| compound | system | functional | remark | result |
|---|---|---|---|---|
| Si substituting for Mo at the coincidence interface of tetragonal MoSi2(110) with Ta-terminated WC-type TaN(0001) | one antisite atom per 0.71 nm², matched at 4:9 surface cells, rotated by 0.1°, TaN strained by 2.8% and 2.5% | DFT (PBEsol) | the same calculation in r2SCAN missed its lab check; an idealized interface, with no sites tried inside the TaN; the conductor would break within itself first | Rice–Wang strengthening energy per antisite atom on the TaN fracture surface (positive if strengthening, negative if embrittling) -0.70 eV |
| Sc substituting for Al at the Σ11 (113)[1-10] symmetric tilt grain boundary in L12 Al3Sc | one antisite atom per 1.11 nm² | RPBE | not checked against measurements | ΔW_sep per antisite atom (Rice-Wang, negative for embrittlement), antisite atom in its lowest-energy site on either fracture surface -0.34 eV |
| titanium substituted for silicon at the coherent interface between C54-phase TiSi2(001) and oxygen-terminated alpha-quartz SiO2(0001) | one antisite atom per 0.59 nm², matched at 1:1 surface cells, rotated by 0.1°, SiO2 strained by -2.9% and -3.4%, with a the shortest axis and c the longest | DFT (r2SCAN) | this method missed its lab check; an idealized interface, with no sites tried inside the SiO2; the host has moments that may be an artifact; the conductor would break within itself first; the fracture surfaces are metastable; the bare oxygen-rich face may have a lower form | Rice–Wang strengthening energy per antisite atom on the TiSi2 fracture surface (positive if strengthening, negative if embrittling) 1.09 eV; change in the work of separation per unit area for an antisite atom on the TiSi2 fracture surface 0.30 J m⁻² |
| Si substituting for Co at the coincidence interface of B20 CoSi(001) with TiN(001) | one antisite atom per 0.77 nm², matched at 4:9 surface cells, rotated by 0°, TiN strained by -2.4% and -2.4% | DFT (r2SCAN) | this method missed its lab check; an idealized interface, with no sites tried inside the TiN; the host has moments that may be an artifact; the interface was relaxed in a higher electronic state | Rice–Wang strengthening energy per antisite atom on the TiN fracture surface (positive if strengthening, negative if embrittling) 0.58 eV; change in the work of separation per unit area for an antisite atom on the TiN fracture surface 0.12 J m⁻² |